Task: estimate the r2SCAN meta-GGA result for NbMoS₄ (#187) ([11̄00] axis strained uniaxially by -1%).
Answer: theoretical E_gap 0.0 eV

Task: estimate the DFT (PBEsol) result for ScInC₃N₆ (#161).
Answer: theoretical E_gap 2.7 eV